formula	case	functional	remark	result
otherwise H-covered Si(001)-2×1	band of the antisymmetric deformation of SiH3 bonded to Si (mixed with the antisymmetric deformation of SiH3 bonded to Ge; 2 modes per cell) at the reacting site after the step Si2H6(g) → SiH3* + SiH3* (at neighbouring atoms of two dimers in one row (bare Si and bare Ge)), 2.4 nm² cell	PBEsol	not checked against measurements; the product may have lower forms; rough, from few k-points	absolute IR intensity A per cell (E ∥ surface, both directions summed) 98 km/mol
(101)-oriented alpha-cristobalite SiO2 with 4.9 Q3 Si-OH surface sites per nm²	band of the O-H stretch of OH bonded to Si (2 modes per cell) at the reacting site before the step Mo(CO)6 → Mo(CO)5* + CO, supercell cross-section 1.6 nm²	rev-vdW-DF2	not checked against measurements	IR intensity per cell with the field normal to the surface 6.1 km/mol